First-principles data

We ran rev-vdW-DF2 on In-substituted hexagonal MoSi2(10-11) (one Mo site, 1.7 Å below the Si-terminated surface) (In displaced from the lattice site after relaxation) (remark: this method missed its lab check on pure metals) and found that its substitution energy of In for Mo (In referenced to gas-phase InH3 minus 3/2 H2, Mo to solid Mo) is -0.42 eV and its solute segregation energy (zero at the corresponding site 4.6 Å deep, negative where this site is more stable) is -2.88 eV.
We ran RPBE on rescaled rev-vdW-DF2 geometries on F substituting for one Ru atom at a depth of 2.3 Å in Ru(10-11) (remark: the same calculation in rev-vdW-DF2 missed its lab check on pure metals) and found that its reaction energy for substituting F for Ru, consuming HF(g) and yielding ½ H2(g) and Ru(s) is 4.74 eV and its solute segregation energy (zero at the corresponding site 4.4 Å deep, negative where this site is more stable) is 0.05 eV.